When Y2(CN2)3 (space group C2/m) is calculated with r²SCAN+D4, the magnetization M is 0.0 Bohr magnetons per atom.

When Cu2ZrCl6 (space group C2/m) is calculated with r²SCAN+rVV10, the magnetization M is 0.0 Bohr magnetons per atom.

We ran r²SCAN+rVV10 on SrPrTeBr3 (space group P4mm) (remark: 4f moments left out) and found that its magnetization M is 0.0 Bohr magnetons per atom.

We ran r²SCAN+D4 on Ga2PSCl (space group Pmn2_1) and found that its magnetization M is 0.0 Bohr magnetons per atom.